DFT results

wurtzite aluminum nitride (P6_3mc), Fe incorporated on the Al sublattice, charge 0, spin 5/2, about C3v symmetry, nucleus: Al with 4 N at 1.88 to 1.90 Å, 3.09 Å from the atom with the most spin, mean of 3 alike by r2SCAN on HSE06 geometries → aluminum-27 nuclear quadrupole coupling eQV_zz/h 1.72 MHz, N↑ − N↓ in the atom's Voronoi cell 0.010 electrons
alpha-Al2O3 (R-3c), Mn on Al's site, charge -1, spin 5/2, about C3 symmetry, nucleus: Al with 6 O at 1.85 to 1.99 Å, 3.41 Å from the atom with the most spin, mean of 3 alike by DD-PBE0 on HSE06 geometries → aluminum-27 nuclear quadrupole coupling eQV_zz/h -5.49 MHz, N↑ − N↓ in the atom's Voronoi cell 0.002 electrons
monoclinic hafnia (P2_1/c), Al incorporated on the Hf sublattice complexed with W incorporated on the Hf sublattice, charge -1, spin 1, about C1 symmetry, nucleus: Al with 6 O at 1.85 to 2.12 Å, part of the defect, 3.35 Å from the atom with the most spin by DD-PBE0 on HSE06 geometries (remark: the sign means little, as η is near 1) → aluminum-27 nuclear quadrupole coupling eQV_zz/h 2.52 MHz
h-boron nitride (P6_3/mmc), Al incorporated on the B sublattice complexed with O incorporated on the N sublattice, at the measured lattice, charge 0, spin 1/2, about Cs symmetry, nucleus: Al with 3 N at 1.78 to 2.26 Å and 1 O at 1.88 Å, part of the defect, 2.34 Å from the atom with the most spin by r2SCAN on HSE06 geometries → aluminum-27 nuclear quadrupole coupling eQV_zz/h 17.9 MHz, N↑ − N↓ in the atom's Voronoi cell 0.261 electrons
zircon (ZrSiO4), Al incorporated on the Si sublattice complexed with Al incorporated on the Si sublattice, charge -1, spin 1/2, about Cs symmetry, nucleus: Al with 4 O at 1.70 to 1.81 Å, part of the defect, 1.81 Å from the atom with the most spin by HSE06 (remark: this charge is never the stable one; the sign means little, as η is near 1) → aluminum-27 nuclear quadrupole coupling eQV_zz/h 13.2 MHz, quadrupolar asymmetry parameter η_Q 0.91
Si2N2O (Cmc21), Al on Si's site next to O on N's site, charge -1, spin 1/2, about C1 symmetry, nucleus: Al with 2 O at 1.71 to 1.74 Å and 2 N at 1.83 to 1.84 Å, part of the defect, 3.65 Å from the atom with the most spin by PBEsol on HSE06 geometries (remark: this charge is never the stable one; the sign means little, as η is near 1) → aluminum-27 nuclear quadrupole coupling eQV_zz/h -2.96 MHz